Computed values

With r2SCAN, we obtain for Ga₃AlPAs₃ (space group #8) (+2.4% equibiaxial strain in (010), other strain components zero) a hole effective mass (harmonic mean over directions) of 0.163 m0, a total energy per atom referenced to zero strain of 13.93 meV per atom and a mean in-plane stress (negative in compression) of 4.137 GPa.

Calculations on ZrTi₃O₈ (space group #21) (-2.4% (100) biaxial strain) with GFN1-xTB (tight binding) (remark: doubtful) yield a hole effective mass (harmonic mean over directions) of 1.444 m0.

With r2SCAN, we obtain for a nanosheet of GeBi₂Te₄ (uniaxial strain of +1% parallel to the shortest primitive vector) a hole effective mass (harmonic mean over directions) of 0.506 m0, a total energy per atom referenced to zero strain of 0.500 meV per atom and a 2D uniaxial stress σ (positive in tension) of 0.774 N/m.

With TASK, we obtain for In₂Ga₂AlN₅ (space group #20) ([010] axis strained uniaxially by +0.5%) a hole effective mass (harmonic mean over directions) of 0.402 m0.

Measurements on SiC (6H, P63mc) find a hole mass of 1 m_e. Calculations on SiC (space group R-3m) with PBE (remark: doubtful) yield a hole effective mass (harmonic mean over directions) of 0.509 m0.

With PBE, we obtain for a nanosheet of YCl₃ a hole effective mass (harmonic mean over directions) of 1.599 m0.

Calculations on Sr₂ZrSnO₆ (space group #87) (+2.25% equibiaxial strain in (001), other strain components zero) with rSCAN (remark: doubtful) yield a hole effective mass (harmonic mean over directions) of 2.119 m0.

With PBE, we obtain for Sc₂O₂Se (space group #139) (at a pressure of 5 GPa) a hole effective mass (harmonic mean over directions) of 0.478 m0.

With LDA, we obtain for In₂SeS (space group #187) a hole effective mass (harmonic mean over directions) of 0.137 m0.

With LDA, we obtain for Al3GaSb2As2 (space group Cmm2) (+3.6% biaxial strain in the (001) plane) (remark: doubtful: the gap is so narrow that the bands may be inverted) a hole effective mass (harmonic mean over directions) of 0.104 m0.

With r²SCAN+D3(BJ), we obtain for SrAl₂ZrO₆ (space group #123) a hole effective mass (harmonic mean over directions) of 0.815 m0.

With PBEsol, we obtain for MnMg₂S₃ (space group #119) (remark: doubtful) a hole effective mass (harmonic mean over directions) of 2.128 m0.

Calculations on WMoO4 (space group Cm) (at 3 GPa) with LDA yield a hole effective mass (harmonic mean over directions) of 0.385 m0.

Calculations on Ba₃Ti₂SnO₉ (space group #123) (at a pressure of 12 GPa) with optB88-vdW (remark: doubtful) yield a hole effective mass (harmonic mean over directions) of 1.160 m0.

With LDA, we obtain for ZnAl2SiO6 (space group P-3m1) (at 1.5 GPa) a hole effective mass (harmonic mean over directions) of 1.355 m0.

With PBEsol, we obtain for SnSi5C6 (space group Cm) a hole effective mass (harmonic mean over directions) of 0.524 m0.

With PBE, we obtain for TiSi₂O₆ (space group #21) (lattice parameters set to SnSi₂O₆ values) a hole effective mass (harmonic mean over directions) of 2.268 m0.

Calculations on MgSnN₂ (space group #122) with PW91 yield a hole effective mass (harmonic mean over directions) of 0.356 m0.

As measured, unstrained InP (F-43m) has a hole mass of 0.56 m_e (300 K). With GLLB-SC, we obtain for zincblende InP (space group #216) ([110] axis strained uniaxially by +0.75%) a hole effective mass (harmonic mean over directions) of 0.171 m0.

With PW91, we obtain for CdSiCS (space group #156) ([0001] axis strained uniaxially by -1.5%) a hole effective mass (harmonic mean over directions) of 0.511 m0.

Calculations on LaScO₃ (space group #167) with PBEsol yield a hole effective mass (harmonic mean over directions) of 0.819 m0.

With PBE, we obtain for Ag₂TaNbO₆ (space group #15) (remark: doubtful) a hole effective mass (harmonic mean over directions) of 2.135 m0.

With r2SCAN, we obtain for ZnN₄H₈Br₂ (space group #12) (-1% (001) biaxial strain) (remark: doubtful) a hole effective mass (harmonic mean over directions) of 1.211 m0.

Calculations on Ag₃In₂CoO₆ (space group #12) with PBEsol yield a hole effective mass (harmonic mean over directions) of 1.199 m0.

With PBE+D2, we obtain for ScGe₂SbTe₅ (space group #156) (+1% strain along the [112̄0] axis, no transverse cell relaxation) a hole effective mass (harmonic mean over directions) of 0.130 m0.

Calculations on Ba₂LaVO₆ (space group #87) with PBEsol (remark: doubtful) yield a hole effective mass (harmonic mean over directions) of 1.543 m0.

With PBEsol, we obtain for cubic RbCdF3 (space group Pm-3m) (remark: doubtful) a hole effective mass (harmonic mean over directions) of 0.909 m0.

Calculations on In2AlP2As (space group P3m1) (on the lattice of Ga2AlP2As) with MS2 yield a hole effective mass (harmonic mean over directions) of 0.247 m0.

With PBE+D3(BJ), we obtain for CuGaBr₄ (space group #10) (remark: doubtful) a hole effective mass (harmonic mean over directions) of 1.448 m0.

Calculations on LaYO₃ (space group #12) (-3% (001) biaxial strain) with PBEsol yield a hole effective mass (harmonic mean over directions) of 1.845 m0, a total energy per atom referenced to zero strain of 23.79 meV per atom and a mean in-plane stress (negative in compression) of -8.724 GPa.

With RPBE+SOC, we obtain for ScInN₂ (space group #123) (remark: doubtful: the gap is so narrow that the bands may be inverted) a hole effective mass (harmonic mean over directions) of 0.544 m0.

Calculations on In₂Al₃P₂As₃ (space group #44) with revTPSS yield a hole effective mass (harmonic mean over directions) of 0.221 m0.